Computed values

A substitutional cadmium dopant in diamond-cubic germanium (at the measured lattice, charge -1, spin 1/2, about Cs symmetry, nucleus: Ge with 3 Ge at 2.42 to 2.43 Å and 1 Cd at 2.58 Å, with the most spin) was studied in PBEsol on HSE06 geometries (remark: probably depends on the cell's size; sensitive to the k-mesh; the isotropic part lacks core polarization), where its ⁷³Ge Fermi contact hyperfine interaction equals -19.1 MHz and its ⁷³Ge axial hyperfine parameter b (defined by A∥ = a + 2b) equals -7.02 MHz.
Within PBEsol on HSE06 geometries, the chromium interstitial in zincblende Si0.5Ge0.5 (an ordered alloy, charge +1, spin 5/2, about Td symmetry, nucleus: Ge with 4 Si at 2.40 to 2.46 Å and 1 Cr at 2.82 Å, 2.82 Å from the atom with the most spin, mean of 6 alike) (remark: the isotropic part lacks core polarization) is found to have a ⁷³Ge Fermi contact hyperfine interaction of -0.16 MHz and a ⁷³Ge axial hyperfine parameter b (defined by A∥ = a + 2b) of -0.72 MHz.
Within PBEsol on HSE06 geometries, a nitrogen-for-oxygen substitution neighboring a nitrogen-for-oxygen substitution in rutile germanium(IV) oxide (charge +1, spin 1/2, about C1 symmetry, nucleus: Ge with 5 O at 1.86 to 1.94 Å and 1 N at 1.96 Å, 2.74 Å from the atom with the most spin) (remark: this charge is never the stable one; the isotropic part lacks core polarization) is found to have a ⁷³Ge Fermi contact hyperfine interaction of -23.1 MHz and a ⁷³Ge axial hyperfine parameter b (defined by A∥ = a + 2b) of -1.15 MHz.
A germanium-for-aluminum substitution neighboring a hafnium-for-aluminum substitution in 2H-aluminium nitride (charge +1, spin 1/2, about C1 symmetry, nucleus: Ge with 4 N at 1.91 to 1.94 Å, part of the defect and with the most spin) was studied in r2SCAN on HSE06 geometries (remark: this charge is never the stable one; the isotropic part lacks core polarization), where its ⁷³Ge Fermi contact hyperfine interaction equals -133 MHz and its ⁷³Ge axial hyperfine parameter b (defined by A∥ = a + 2b) equals -9.13 MHz.
Ge on Ga's site next to a vacancy of N in wurtzite GaN [P63mc] (charge +1, spin 1/2, about C3v symmetry, nucleus: Ge with 3 N at 1.92 Å, part of the defect and with the most spin) was studied in DD-PBE0 on HSE06 geometries (remark: the isotropic part lacks core polarization), where its ⁷³Ge Fermi contact hyperfine interaction equals -422 MHz and its ⁷³Ge axial hyperfine parameter b (defined by A∥ = a + 2b) equals -13.3 MHz.
A germanium-for-silicon substitution neighboring a germanium-for-silicon substitution in β-trisilicon tetranitride (charge -1, spin 1/2, about C1 symmetry, nucleus: Ge with 4 N at 1.87 to 1.93 Å, part of the defect and with the most spin) was studied in DD-PBE0 on HSE06 geometries (remark: this charge is never the stable one; the isotropic part lacks core polarization), where its ⁷³Ge Fermi contact hyperfine interaction equals -573 MHz and its ⁷³Ge axial hyperfine parameter b (defined by A∥ = a + 2b) equals -11.2 MHz.
A germanium-for-aluminum substitution neighboring a zirconium-for-aluminum substitution in α-aluminum(III) oxide [R-3c] (charge +1, spin 1/2, about C3 symmetry, nucleus: Ge with 3 O at 1.82 Å, part of the defect and with the most spin) was studied in PBEsol on HSE06 geometries (remark: this charge is never the stable one; the isotropic part lacks core polarization), where its ⁷³Ge Fermi contact hyperfine interaction equals -917 MHz and its ⁷³Ge axial hyperfine parameter b (defined by A∥ = a + 2b) equals -10.4 MHz.
Within DD-PBE0 on HSE06 geometries, a germanium-for-zirconium substitution neighboring a niobium-for-zirconium substitution in monoclinic zirconium(IV) oxide [P21/c] (charge 0, spin 1/2, about C1 symmetry, nucleus: Ge with 3 O at 1.84 to 1.86 Å, part of the defect and with the most spin) (remark: this charge is never the stable one; the isotropic part lacks core polarization) is found to have a ⁷³Ge Fermi contact hyperfine interaction of -1038 MHz and a ⁷³Ge axial hyperfine parameter b (defined by A∥ = a + 2b) of -15.3 MHz.
Within PBEsol on HSE06 geometries, a germanium-for-yttrium substitution neighboring interstitial oxygen in cubic yttrium sesquioxide [Ia-3] (charge 0, spin 1/2, on the Y site with 6 O at a mean 2.28 Å, about C1 symmetry, nucleus: Ge with 4 O at 1.75 to 1.81 Å, part of the defect, 3.83 Å from the atom with the most spin) (remark: this charge is never the stable one; the isotropic part lacks core polarization) is found to have a ⁷³Ge Fermi contact hyperfine interaction of -18.5 MHz and a ⁷³Ge axial hyperfine parameter b (defined by A∥ = a + 2b) of -1.38 MHz.
Within DD-PBE0 on HSE06 geometries, a boron-for-carbon substitution neighboring a germanium-for-silicon substitution in 4H-carborundum (4H polytype, charge +1, spin 1, on the hexagonal site of Si and the quasi-cubic site of C, about C1 symmetry, nucleus: Ge with 3 C at 1.94 to 1.96 Å and 1 B at 2.04 Å, part of the defect, 2.04 Å from the atom with the most spin) (remark: the ground state is unsure; the isotropic part lacks core polarization) is found to have a ⁷³Ge Fermi contact hyperfine interaction of 4.85 MHz and a ⁷³Ge axial hyperfine parameter b (defined by A∥ = a + 2b) of -4.21 MHz.